Calculated properties

Compound  Case  Method  Remark  Result  experimental value
Si–F bond cleavage in SiF₃-F by NH₃ in aqueous solution  3 extra explicit H2O, [etchant] = 1 M, associative pathway  r²SCAN-D4/SMD//B3LYP-D4  this method missed its lab check  Gibbs energy of the fourth transition state relative to the separated reactants (Si-F breaks and 3 H transfers, 25 °C) 6.1 kJ/mol; ΔG(separated reactants → product complex) at 25 °C -14.0 kJ mol⁻¹  -
gaseous HfHCl⁻  doublet, anion of: chlorohydridohafnium  ωB97X-D3(BJ)  -  harmonic frequency 1 of 3 (lowest to highest) 40 cm^-1; harmonic frequency 2 of 3 (lowest to highest) 300 cm^-1; harmonic frequency 3 of 3 (lowest to highest) 1410 cm^-1  -
[SnF₃(OH)]²⁻ dissolved in water  seesaw geometry, singlet state  B3LYP-D4/C-PCM with no outer waters  -  bond length r(O-H) at the H bearing the most positive charge 0.970 angstrom; zero point energy EZP 40.8 kJ mol⁻¹; CN of Sn 4  -
amorphous indium gallium zinc oxide (In:Ga:Zn = 1:3:6 in atomic ratio) with interstitial hydrogen  N = 154 atoms, sample 7  r²SCAN + transition-state theory  a learned potential made the glass; the activation energy is too high, to judge by measurements  log₁₀(D / cm² s⁻¹) in charge state +1 at 100 °C -16.2; log₁₀(D / cm² s⁻¹) in charge state +1 at 200 °C -13.1; log₁₀(D / cm² s⁻¹) in charge state +1 at 300 °C -11.0; log₁₀(D / cm² s⁻¹) in charge state +1 at 400 °C -9.6  -
Mg atom dissolved interstitially in amorphous GeO₂  net charge +2, Fermi energy at midgap, cell average over ground-state sites  r²SCAN+rVV10 on r²SCAN geometries  not checked against measurements; a learned potential made the glass  incorporation energy with respect to bulk Mg -3.88 eV; E_sol vs. isolated Mg atom -5.69 eV  -
Si0.5Ge0.5(100)-(2×1), with one Cl on each dimer atom  etch step (*Ge)2SiCl2 + HCl(g) → (*Ge)SiCl3 + *GeH (HCl breaking the Si-Ge back bond; once the site has reacted with 1 HCl), at the Si that starts bonded to Cl at 2.05, Cl at 2.07, Ge at 2.40 and Ge at 2.41 Å, whose 2.41 Å bond breaks, 1.22 nm² cell  r²SCAN+rVV10  this method missed its lab check on barriers; includes the strain of a crowded layer; one random arrangement of the alloy; other bonds change too  reverse barrier height 0.91 eV  -
amorphous SiO2 with one OH group to six Si (modelled as Si36O75H6)  one HCl molecule, at one cell's bottleneck, centred 0.51 Å from the nearest atom of the undisturbed glass, closest contact H to O 1.60 Å  r²SCAN on r²SCAN+rVV10 geometries  not checked against measurements; the glass is a bond-switching model; the top is approximate, as no saddle converged  permeation activation energy EP (maximum along the most favorable pathway through the glass, measured from the free gas) 1.00 eV; migration barrier from the lowest-energy site to the highest saddle point on the most favorable path through the glass 1.19 eV  -
the reactant complex of the gas-phase protolysis AlCl3 + (CH3)2NNH2 → Al(CH3N(CH3)NH)Cl2 + HCl  singlet  ωB97X-D3(BJ)  -  S − ΣS(free reactants) at 298 K, 1 bar -179.4 J/(mol K); net Hirshfeld charge on the first reactant moiety -0.34 e  -
amorphous InGaZnO₄ quenched at 270 K/ps  O atom (neighbours Ga at 1.86 Å (which has 4 O), In at 2.13 Å (4 O), In at 2.14 Å (5 O); 2.62 Å from the defect) at an O vacancy (charge +1; the missing O was bonded to 2 In, 1 Ga and 1 Zn; nearest metals Ga at 1.9 Å, Zn at 2.0 Å, In at 2.2 Å, In at 2.3 Å and In at 3.7 Å)  LAK on r²SCAN geometries  not checked against measurements; a learned potential made the glass; it may ionize in a larger cell; this form is never the stable one in HSE06  ¹⁷O Fermi contact term -123 MHz; principal value of A(¹⁷O) with the smallest magnitude -118 MHz; oxygen-17 principal hyperfine parameter A of intermediate magnitude -119 MHz; largest-magnitude ¹⁷O A-tensor principal component -133 MHz  -
oxo-transfer reaction WOF₄ + CO → WF₄ + CO₂ in the gas phase  -  r²SCAN-D4//ωB97X-D3(BJ)  the same calculation in ωB97M-V missed its lab check on transition metals' reaction enthalpies  ΔrH(298 K) 157.6 kJ mol⁻¹  -
free-standing (101) slab of polar orthorhombic (Pca21) Hf₀.₅Zr₀.₅O₂ with 12 cation layers  polar c axis, layer-by-layer Hf/Zr ordering, no adsorbates  PBEsol on r²SCAN+rVV10 geometries  not checked against measurements  E_rel of the parent crystal (reference: bulk monoclinic P21/c) 55.2 meV per cation  -
tetragonal P42/nmc HfO₂ with Sc substituting 6.25% of the cation sites and charge-compensating vacancies on 1.56% of the O sites  on a (111) polar-phase template at -1% epitaxial strain, in its own energetically favored orientation, one Hf₃₀Sc₂O₆₃ quasirandom configuration  HSE06 on r²SCAN+rVV10 geometries  not checked against measurements; the tetragonal cell is distorted, and is tetragonal only on average  calculated bandgap energy (counting any defect levels) 5.86 eV  -
an isolated pair of neutral Rh and La atoms  lowest electronic state found, classical scattering by the repulsive part of the potential, by centre-of-mass energy  scalar-relativistic ωB97M-V  not checked against measurements  σMT(E = 100 eV) 4.95 Å²; σMT(E = 300 eV) 3.40 Å²; σMT(E = 1000 eV) 1.99 Å²; σMT(E = 3000 eV) 1.08 Å²  -
N on O's site in amorphous In-Zn oxide (In:Zn = 1:3)  mean over sites  DD-PBE0  a learned potential made the glass; not checked against measurements, and a related check on crystals missed; a single hole may be bound too weakly  effective U of the defect -0.18 eV  -
a-HfO₂ with OH coverage of 6.7 nm⁻²  O atom (bonded to N) of intact adsorbed N2O, coverage 0.84 × 10¹⁴ cm⁻²  r²SCAN ΔSCF on r²SCAN+rVV10 geometries  its lab check passed, but had no case like this; one small patch, and a learned potential made the glass  initial-state contribution to the O 1s core-level shift relative to the substrate peak 4.29 eV  -
adlayer of acac on Si-terminated MnP-type RhSi(011) (axes b < a < c)  1.58 nm² cell, acac: acetylacetonate  RPBE//rev-vdW-DF2  not checked against measurements  average formation energy ΔE_form per adsorbed species at 0.6 adsorbates/nm², with gaseous CH₄, H₂O and H₂ as references 5.53 eV; average formation energy ΔE_form per adsorbed species at 1.3 adsorbates/nm², with gaseous CH₄, H₂O and H₂ as references 5.83 eV; average formation energy ΔE_form per adsorbed species at 1.9 adsorbates/nm², with gaseous CH₄, H₂O and H₂ as references 5.86 eV; average formation energy ΔE_form per adsorbed species at 2.5 adsorbates/nm², with gaseous CH₄, H₂O and H₂ as references 5.96 eV; average formation energy ΔE_form per adsorbed species at 3.2 adsorbates/nm², with gaseous CH₄, H₂O and H₂ as references 6.22 eV  -
PhSH adsorbed on amorphous Si2N2O with 1.7 NH2, 3.4 OH and 3.4 NH per nm²  molecular adsorption, coverage 0.85 nm⁻²  rev-vdW-DF2//r²SCAN+rVV10  not checked against measurements; one small patch, and a learned potential made the glass; the surface is metastable, as it has a lower form  adsorption energy, negative when adsorption is favourable -0.67 eV  -
gaseous ZnEt(OH)  name: ethyl(hydroxo)zinc  ωB97X-D3(BJ)  -  energy of zero-point vibrations 2.117 eV  -
gas-phase DEA reaction InFI + e⁻ → InI⁻ + F  -  CCSD(T)//ωB97X-D3(BJ)  not checked against measurements  0 K thermochemical limit for the reaction 2.18 eV  -
CoCl₂ on Al/Co-terminated CoAl(110)  -  detailed balance with unit sticking on rev-vdW-DF2  this method missed its lab check on binding energies  log10 of the thermal desorption rate constant k_des in s⁻¹ at 200 °C -14.4; log10 of the thermal desorption rate constant k_des in s⁻¹ at 300 °C -8.9; log10 of the thermal desorption rate constant k_des in s⁻¹ at 400 °C -5.1  -
the gas-phase ligand exchange ZrF4 + Si2H6 → ZrHF3 + SiH3SiH2F  -  CCSD(T)//ωB97X-D3(BJ)  not checked against measurements  ΔrH(298 K) 104.1 kJ mol⁻¹  -
silicon-I  lithium interstitial defect  r²SCAN with HSE06 band edges + a hydrogenic model with r²SCAN's band mass  a lower state may be missing  transition level ε(+1/0) measured from the VBM 1.11 eV; transition level ε(+1/0) measured down from the CBM 0.03 eV  Si (Fd-3m): defect level below the conduction band 0.034 eV (for Li, donor, interstitial), defect level below the conduction band 0.03 eV (single crystal, for Li, donor, interstitial)
gaseous ZrCl4(OMe2)⁻  doublet, anion of: tetrachloro(dimethyl ether)zirconium  ωB97X-D3(BJ)  -  highest Cl Hirshfeld spin population 0.06; Hirshfeld spin population on the dimethyl ether ligand 0.04  -
gaseous Mo(EtCp)⁻  septet, anion of: (ethylcyclopentadienyl)molybdenum  B2GP-PLYP-D3(BJ)//ωB97X-D3(BJ)  the singlet is spin-contaminated, so the true gap may differ much  electronic energy of the singlet relative to the septet 0.44 eV  -